Computed values

Calculations on the S_O-In_Hf complex in monoclinic HfO2 (charge 0, spin 1/2, on the O site with 3 Hf at a mean 2.08 Å, about C1 symmetry, nucleus: S with 1 In at 2.36 Å, 2 O at 2.36 to 2.62 Å and 3 Hf at 2.46 to 2.84 Å, part of the defect and with the most spin) with DD-PBE0 on HSE06 geometries (remark: this charge is never the stable one) yield a quadrupole coupling constant (QCC) eQV_zz/h for sulfur-33 of -28.8 MHz and a local spin population from Voronoi analysis of 0.472 electrons.